Simulation summary

Calculations on Hf2Pt3 (#139) (r2SCAN structure) with r2SCAN with spin–orbit coupling + Boltzmann transport with a constant mean free path (remark: not checked against measurements; the lattice has imaginary phonons at 295 K in one or more functionals) yield a transverse orbital magnetoresistance Δρ/ρ (averaged over three axes, with field times mean free path at 100 T nm) of 0.88 %, a transverse orbital magnetoresistance Δρ/ρ (averaged over three axes, with field times mean free path at 1000 T nm) of 34 %, a longitudinal orbital magnetoresistance Δρ/ρ (averaged over three axes, with field times mean free path at 100 T nm) of 0.25 % and a longitudinal orbital magnetoresistance Δρ/ρ (averaged over three axes, with field times mean free path at 1000 T nm) of 10 %. With r2SCAN+rVV10, we obtain for Y-substituted Al0.67Sc0.33N in the layered hexagonal phase, kept flat, with Y at 8.33% cation-site occupancy (clamped to the wurtzite phase's (0001) plane at +3% biaxial strain, one quasi-random Al28Sc16Y4N48 cell) an effective coordination number of N of 4.2 and a mean bond length of N of 2.009 Å. Calculations on the reaction O-H* + Ru(tmm)(CO)3 → O-Ru(CO)3(tmm·H)* (Ru(tmm)(CO)3 = tricarbonyl(trimethylenemethane)ruthenium) at a full inhibitor layer of (3-aminopropyl)triethoxysilane (bound by APTES + H* → SiC7H18NO2* + C2H6O; 1.4 per nm²) on amorphous SiO2 with 4.1 OH per nm² (1.45 nm² cell) with r2SCAN+rVV10 (remark: an unconfirmed saddle; one patch of a glass that a learned potential made; the slab has a lower form) yield a reacting H-C distance at the transition state of 1.22 Å, a reacting Ru-O distance at the transition state of 3.19 Å, a reacting O-H distance at the transition state of 1.62 Å and a reacting Ru-C distance at the transition state of 2.41 Å. Calculations on gaseous OsOF4⁻ (doublet, anion of: tetrafluorooxoosmium) with PBE0-D3(BJ)//ωB97X-D3(BJ) yield an electronic energy of the quartet relative to the doublet of 0.08 eV. Calculations on the aqueous cleavage of the Si-O bond of Si(OSiH3)2(OH)-OSiH3 (a cluster model of SiO2) by water (helped by NH4⁺) (3 further explicit waters, etchant at 1 mol/L, an alternative to the lowest path found, associative path) with ωB97M-V/C-PCM//B3LYP-D4 (remark: this method missed its lab check) yield a Gibbs energy barrier at 25 °C (largest rise from the reactants or any minimum reached first) of 110.9 kJ/mol. Calculations on the gas-phase dissociative ionization e⁻ + SnMe2Br → SnMeBr⁺ + CH3 + 2 e⁻ with CCSD(T)//ωB97X-D3(BJ) (remark: not checked against measurements) yield a thermochemical threshold energy at 0 K of 9.83 eV. With r²SCAN, we obtain for an In atom (neighbours O at 2.09, 2.19, 2.21, 2.26, 2.32 and 2.34 Å; nearest metal Zn at 3.00 Å; 5.55 Å from the defect) at an O vacancy (charge +1; the missing O was bonded to 1 In, 1 Ga and 1 Zn; nearest metals In at 2.1 Å, Ga at 2.2 Å, Zn at 2.4 Å, Zn at 3.2 Å and Ga at 3.2 Å) in non-crystalline In–Ga–Zn oxide with [In]:[Ga]:[Zn] = 1:3:6 (remark: a learned potential made the glass; it may ionize in a larger cell; this form is never the stable one in HSE06) a net s spin on the atom (in its PAW sphere) of 0.007 electrons, a net p spin on the atom (in its PAW sphere) of 0.003 electrons and a net d spin on the atom (in its PAW sphere) of 0.001 electrons. Calculations on a vacancy of W in free-standing monolayer WS2 (2H) under 2% biaxial tension with HSE (remark: depends on the cell's size; not checked against measurements) yield a formation energy when neutral (from bcc W) of 7.04 eV, a formation energy when neutral (W-rich) of 7.04 eV and a formation energy when neutral (S-rich) of 4.34 eV. Calculations on an isolated pair of neutral Ti and Te atoms (lowest electronic state found, relative to the separate atoms) with scalar-relativistic r2SCAN (remark: not checked against measurements) yield an interaction energy (0.25 Å apart) of 11593.6 eV, an interaction energy (0.3 Å apart) of 7467.8 eV, an interaction energy (0.35 Å apart) of 5039.5 eV, an interaction energy (0.4 Å apart) of 3537.7 eV, an interaction energy (0.45 Å apart) of 2571.4 eV and an interaction energy (0.5 Å apart) of 1911.6 eV. Calculations on the intermediate in the aqueous cleavage of the Si-C bond of Si(OH)2F-CH2SiH3 (a cluster model of SiC or SiCO) by F⁻ (3 further explicit waters, etchant at 1 mol/L, associative path; at this point: adduct) with ωB97M-V/SMD//B3LYP-D4 yield a Si-C Wiberg bond order (bond to the leaving group) of 0.73, an intrinsic atomic orbital charge on the central Si of 1.86 e and an intrinsic atomic orbital charge on the leaving C of -1.12 e. With PBEsol + Boltzmann transport with a constant mean free path, we obtain for half-Heusler MgNiSb (r2SCAN structure) (remark: the same calculation in r2SCAN missed its lab check) an apparent carrier density from the size of the mean Hall coefficient at 295 K of 3.01 ×10²² cm⁻³ and a Hall mobility at 295 K per nm of mean free path of 1.99 cm²/(V s). Calculations on an O atom (neighbours Ga at 1.85 Å (which has 3 O), Zn at 1.94 Å (4 O), In at 2.12 Å (6 O); 2.89 Å from the defect) at an O vacancy (charge 0; the missing O was bonded to 1 In, 1 Ga and 1 Zn; nearest metals Ga at 1.6 Å, In at 1.8 Å, Zn at 1.9 Å, Zn at 3.1 Å and Zn at 3.1 Å) in a-InGaZnO4 at a low density of 5.53 g/cm³ with r2SCAN with half a core hole (remark: such values missed their lab check; a learned potential made the glass; includes a lasting rearrangement of the glass) yield a shift of the onset of the O K-edge absorption (relative to the same atom without the defect) of -1.15 eV and a shift of the centroid of the O K-edge absorption (relative to the same atom without the defect) of -0.44 eV. With a mean-field microkinetic model on optB88-vdW//rev-vdW-DF2 (worse than guessing on published processes), we obtain for Mo(CO)6/Si2Cl6/H2 thermal ALD of MoSi2 (dosed in that order) on Si-terminated t-MoSi2(112) (t = tetragonal) (doses: 10 Pa for 2 s then 100 Pa for 10 s then 100 Pa for 10 s, with 5 s purges) (remark: this model missed its lab check; the model has no sink for the precursor's carbon, so any that stays limits growth; no growth of MoSi2; that may be false, as this functional puts deposition too far uphill) a net Mo growth per cycle (100 °C) of 0.00 atoms/nm², a net Si growth per cycle (100 °C) of 0.00 atoms/nm², a net Mo growth per cycle (200 °C) of 0.00 atoms/nm², a net Si growth per cycle (200 °C) of 0.00 atoms/nm², a net Mo growth per cycle (400 °C) of 0.025 atoms/nm² and a net Si growth per cycle (400 °C) of 0.050 atoms/nm². With optB88-vdW//rev-vdW-DF2, we obtain for the reaction Pt(MeCp)* → Pt* + (MeCp)* on Si-terminated PtSi(011) (axes b < a < c) (remark: this method puts whole depositions too far uphill) a reaction energy (each species adsorbed separately) of 0.35 eV. Calculations on a pair of neutral Kr and Tl atoms in vacuum (lowest electronic state found, relative to the separate atoms) with scalar-relativistic CCSD(T) (remark: not checked against measurements) yield an interaction energy (0.5 Å apart) of 3456.9 eV, an interaction energy (0.6 Å apart) of 1870.4 eV, an interaction energy (0.7 Å apart) of 1097.6 eV, an interaction energy (0.8 Å apart) of 670.2 eV, an interaction energy (0.9 Å apart) of 415.6 eV and an interaction energy (1 Å apart) of 262.8 eV. Calculations on SiH3OH(a) → SiH2OH(a) + H(a) on the W(110) facet with rev-vdW-DF2 (remark: this method missed its lab check; it probably has a faster way to split) yield an activation barrier from the adsorbed reactant of 0.03 eV and an energy of the transition state relative to the gas-phase reactant of -2.80 eV. Calculations on the (1 0 1) surface of Ni2Si (#62) (outer planes as cut: Ni/Si/Si/Ni at depths of 0.0/0.3/1.1/1.3 Å, axes: 5.0 × 3.7 × 7.0 Å) with r2SCAN+rVV10//rev-vdW-DF2 (remark: not checked against measurements) yield a surface energy (at mid-range chemical potentials) of 2.51 J/m². Calculations on Si2Cl6 adsorbed on bare NiSi(010), in the setting Pnma, whose b is the shortest axis (coverage 0.89 per nm², reacted: split into Si2Cl4 (on Ni and Si) and 2 × Cl (on Si), 2 Si-Cl bonds opened) with rev-vdW-DF2 (remark: not checked against measurements; the thin slab distorts; the surface is metastable, as it has a lower form; other products may be lower) yield a reactive adsorption energy from the gas (negative if exothermic) of -2.66 eV. Calculations on gaseous CHF2I (name: difluoroiodomethane) with B2GP-PLYP-D3(BJ)//ωB97X-D3(BJ) yield a vertical ionization energy of 10.12 eV and an adiabatic ionization energy of 9.84 eV. Calculations on Co_Si at the coincidence interface of B20 CoSi(001) with O-terminated α-quartz SiO2(0001) (substituting for Si 1.0 Å from the interface plane, one antisite atom per 1.54 nm², matched at 8:7 surface cells, rotated by 0°, SiO2 strained by 2.9% and 1.8%) with r²SCAN (remark: not checked against measurements; an idealized interface, with no sites tried inside the SiO2; the partner has distorted; the host has moments that may be an artifact; the interface was relaxed in a higher electronic state) yield a segregation energy from a substitutional site in bulk CoSi (negative if bound) of -0.59 eV. Calculations on wurtzite-type AlN with gallium substituted on 66.7% of the cation sites (stress-free, one quasi-random Ga32Al16N48 cell, uniform polarization reversal through the layered hexagonal structure) with r2SCAN+rVV10 (remark: this method missed its lab check; real films switch at far lower fields) yield an intrinsic coercive field from the path's steepest slope (forward) of 43.3 MV/cm and an intrinsic coercive field from the path's steepest slope (backward) of 43.2 MV/cm. Calculations on the reaction O-H* + TiCl4 → O-TiCl3* + HCl on a-TiO2 with an OH site density of 4.1 sites/nm² (1.46 nm² cell) with HSE06-D3(BJ)//r2SCAN+rVV10 (remark: r2SCAN+rVV10 missed its lab check on barriers; a higher saddle may lie on the way; one patch of a glass that a learned potential made) yield a transition-state energy (relative to the separated reactants) of -1.30 eV. With HSE06-D3(BJ)//r2SCAN+rVV10, we obtain for the reaction Al* + 3 F* + HNMe2(g) → Al vacancy + AlF2(NMe2)(g) + HF(g) at a top Al atom (originally bonded to 4 F and 2 O) on amorphous-state AlOF (in a rebuilt form of the surface, 1.39 nm² cell) (remark: r2SCAN+rVV10 missed its lab check on which materials etch; one site of one small amorphous model) an overall reaction energy per atom removed of 6.11 eV. With r²SCAN, we obtain for an O atom (bonded to 3 Ga at 1.80 to 1.90 Å) in glassy Ga2O3 (defect-free, quenched sample 4) (remark: such values missed their lab check; a learned potential made the glass) a quadrupole coupling C_Q of ¹⁷O of 4.87 MHz and a field-gradient asymmetry η of 0.28. With GGA-PBEsol, we obtain for Td-TaIrTe4 (r2SCAN structure, axes a < b < c) (remark: without dispersion, so weakly bound layers or chains may lie too far apart; its Fermi surface is small, so slight doping could change this greatly) a ballistic conductance per area (across the (111) plane) of 0.0734 ×10¹⁵ S/m². Calculations on As_{C}-H_{i} in C (#227) (charge 0, atom: C with 3 C at 1.49 to 1.55 Å and 1 As at 1.79 Å, 1.8 Å from the defect) with HSE06 ΔSCF on r2SCAN geometries (remark: such values missed their lab check) yield a core-level C 1s binding-energy shift (relative to the perfect crystal) of -1.09 eV. With r2SCAN+rVV10, we obtain for HNEtMe adsorbed on Ir(111), with a quarter layer of O in fcc hollows (2×2) (coverage 0.98 per nm², intact) a net Bader charge on the adsorbate of 0.26 e and a work function change on adsorption of -1.29 eV. Calculations on a C atom (bonded to H, N and C; one of 2 alike) of intact adsorbed pyridine on amorphous Si3N4 slab terminated by NH2 (4.3 nm⁻²) and NH (4.3 nm⁻²) (coverage 0.86 per nm²) with r2SCAN ΔSCF on r2SCAN+rVV10 geometries (remark: its lab check passed, but had no case like this; one small patch, and a learned potential made the glass; the surface is metastable, as it has a lower form; less sure, as electrons probably drifted into a level that the hole pulls down) yield a core-level C 1s binding energy (from the vacuum level of the adsorbate-free surface, calibrated to one measured line) of 290.19 eV. Calculations on the reaction Hf(NMe2)4 → C8H23HfN4* + H* (by C-H scission; Hf(NMe2)4 = tetrakis(dimethylamido)hafnium) at a full inhibitor layer of hexafluoroacetylacetone (enol) (bound by Hhfac → C5HO2F6* + ½ H2; 2.7 per nm²), less one molecule per cell, on bare copper(111) (1.48 nm² cell, gas at 10 Pa) with transition-state theory on optB88-vdW//r2SCAN+rVV10 (remark: not checked against measurements; a product has no bond to the surface, and might desorb; an unconfirmed saddle; assumes that the H is carried off; the inhibitors move aside, over an unknown barrier; with estimated vibrations) yield a log10 of the net rate per site in s⁻¹, ignoring competing reactions (150 °C) of 3.6, a log10 of the net rate per site in s⁻¹, ignoring competing reactions (250 °C) of 2.0 and a log10 of the net rate per site in s⁻¹, ignoring competing reactions (350 °C) of 0.9. With transition-state theory on optB88-vdW//r2SCAN+rVV10, we obtain for the reaction [C5H7O2]* + Ru(tmm)(CO)3 → [C5H7O2]Ru(tmm)(CO)2* + CO (Ru(tmm)(CO)3 = tricarbonyl(trimethylenemethane)ruthenium) at a full inhibitor layer of acetylacetone (enol) (bound by Hacac + OH* → C5H7O2* + H2O; 3.3 per nm²), less one molecule per cell, on a-HfO2 with an OH site density of 6.7 sites/nm² (1.19 nm² cell, gas at 10 Pa) (remark: not checked against measurements; an unconfirmed saddle; one patch of a glass that a learned potential made; with estimated vibrations) a log10 of the net rate per site in s⁻¹, ignoring competing reactions (150 °C) of -18.0, a log10 of the net rate per site in s⁻¹, ignoring competing reactions (250 °C) of -14.7 and a log10 of the net rate per site in s⁻¹, ignoring competing reactions (350 °C) of -12.4. With ωB97M-V//ωB97X-D3(BJ), we obtain for gaseous NiCl2(PH3) (name: dichloro(phosphine)nickel) a ground-state spin multiplicity of 3. With transition-state theory with Eckart tunneling on ωB97M-V//ωB97X-D3(BJ), we obtain for the gas-phase reaction AlF3 + H2O2 → Al(OOH)F2 + HF (remark: this method missed its lab check on rates; overstated, as the saddle lies below the reactants; the pair may be trapped as a complex) a log10 of the reaction probability per collision (100 °C, high-pressure limit) of -4.3, a log10 of the reaction probability per collision (200 °C, high-pressure limit) of -4.0, a log10 of the reaction probability per collision (300 °C, high-pressure limit) of -3.9 and a log10 of the reaction probability per collision (400 °C, high-pressure limit) of -3.9.